DFT results

GGA-PBE predicts that a neutral lithium vacancy in Li2FeCl4 (dilithium iron tetrachloride) (Cmmm) (simulation box of 28 atoms) has a net spin moment of the cell of 17 μB and a largest spin moment on one atom of 3.684 μB.

GGA-PBEsol predicts that neutral interstitial nitrogen in Li16Nb2N8O (R-3) (simulation box of 27 atoms) has a net spin moment of the cell of 1 μB and a largest spin moment on one atom of 0.385 μB.

GGA-PBE predicts that substitutional thallium on the cadmium site in CdAl2O4 (cadmium aluminum oxide) (I41/amd) (1/4 substitution) (remark: doubtful) has a net spin moment of the cell of 0.367 μB and a largest spin moment on one atom of 0.095 μB.

GGA-PBE gives substitutional gold on the magnesium site (site 1 of 2) in olivine-type Mg2SnS4 (1/8 substitution) a net spin moment of the cell of 1.001 μB and a largest spin moment on one atom of 0.288 μB.

r²SCAN gives a neutral indium vacancy (next to 4 Sb) in InAlSbAs (P3m1) (simulation box of 36 atoms) (remark: doubtful) a net spin moment of the cell of 0.117 μB and a largest spin moment on one atom of 0.013 μB.

GGA-PBEsol predicts that a neutral hafnium vacancy (4-fold site) in HfGe2N4 (R3m) (simulation box of 28 atoms) (remark: doubtful: the moment doesn't fit the electron count, so bands are partly filled on this k-mesh) has a net spin moment of the cell of 2.157 μB and a largest spin moment on one atom of 0.248 μB.

GGA-PBE gives a neutral cadmium-on-tin antisite in CdSnF6 (R-3) (biaxial ε∥ = +1.2% on (0001), 32 atoms/cell) (remark: doubtful) a net spin moment of the cell of 1.999 μB.

GGA-PBEsol gives Sn substituting for As in K3Li3PAs (R3m) (1 in 4) a net spin moment of the cell of 1 μB and a largest spin moment on one atom of 0.253 μB.